## PbSi3C2Ge2 (P3m1)
MACE-MPA-0 (machine-learned potential) results
remark: without LO-TO splitting
highest optical phonon frequency at Γ: 738 cm⁻¹

## monoclinic Fe3CoPd8 (P2/m)
LDA results
D(E) averaged from about 0.4 eV below to about 0.4 eV above EF: 0.962 states/eV per atom
degree of spin polarisation around EF: -50.33 %
maximum site-projected spin moment: 3.068 Bohr magnetons

## tetragonal Co4NiAl5 (P4/m)
PBE results
net magnetic moment μ: 0.11 μB per atom

## AlN (aluminum nitride), +0.75% [11-20] uniaxial strain
PBEsol results
a: 3.114 Å
c: 4.976 Å
ρ_calc: 3.242 g/cm3
mean nearest-neighbour (NN) spacing: 1.892 Å
minimum distance from Al to its nearest neighbors: 1.892 Å
maximum first-shell Al–neighbour separation r_max: 1.904 Å
observed: unstrained AlN (wurtzite, P63mc): a = 3.112 Å (300 K), density 3.26 g/cm³ (300 K)

## trigonal HfZrTi2Re8 (P3m1)
PBE results
V/N: 16.9 A^3/atom

## YSc2InN4 (Pmm2)
PBE results
harmonic average of the effective mass of holes over crystal directions: 0.373 m₀

## hexagonal BaCdMn2O6 (P-6m2)
PBE results
maximum site-projected spin moment: 2.717 Bohr magnetons

## trigonal tellurium
SevenNet-l3i5+D3(BJ) (machine-learned potential) results
lowest zone-centre optic mode frequency (negative when imaginary): 57.99 cm⁻¹

## tetragonal TeO2 (tellurium dioxide) (P4_32_12)
PBEsol results
a: 4.821 Å
c: 7.446 Å
ρ_calc: 6.126 g/cm3
mean nearest-neighbour (NN) spacing: 1.918 Å
observed: a = 4.79 Å (α (paratellurite), single crystal), density 5.9 g/cm³ (paratellurite, single crystal, 293 K)

## trigonal Mg4S2SeTe (P3m1)
PET-OMat-S (machine-learned potential) results
second-order elastic constant C44: 13.81 GPa
isotropic Poisson ratio (VRH): 0.350
polycrystalline longitudinal elastic wave velocity vl: 4.747 km s⁻¹
transverse sound velocity vt of the polycrystalline aggregate: 2.280 km s⁻¹
θD^el: 255.6 K

## orthorhombic ordered PtSi0.5Ge0.5 (Pmc2_1), +1.5% strain along [100], no Poisson relaxation
PBE results
mean nearest-neighbour (NN) spacing: 2.458 Å
minimum distance from Si to its nearest neighbors: 2.413 Å
maximum first-shell Si–neighbour separation r_max: 3.022 Å

## WMoSeS2Te, sheet, +1.6% uniaxial strain along a shortest lattice vector, other dimensions held
PET-OMat-S (machine-learned potential) results
total energy per atom referenced to zero strain: 2.608 meV per atom
σ2D (uniaxial, tensile positive): 1.632 N/m

## trigonal CdF2 (cadmium fluoride) (P3_121)
PBEsol+D3(BJ) results
energy relative to the P6222 phase: -269.9 meV per atom

## rhombohedral ordered Cs0.5Na0.5F (R-3m), biaxial ε∥ = +1%, (0001) plane
r2SCAN results
electron effective mass: 0.45 m₀

## orthorhombic BaTiO3 (barium titanate) (Amm2)
r2SCAN results
formation energy: -3.46 eV atom⁻¹
observed: BaTiO3 (P4mm): formation enthalpy -1659.8 kJ/mol (298 K)

## tetragonal Pd4Se (P-42_1c), +1% biaxial strain in (001), no Poisson relaxation
PBE results
D(E) averaged from about 0.2 eV below to about 0.2 eV above EF: 0.491 states/eV per atom